Calculations on ordered Si0.125Ge0.875 [P-43m, no. 215] with GGA-PBE yield an alloy formation energy referenced to the Fd-3m phases of germanium and silicon of 11.39 meV atom⁻¹.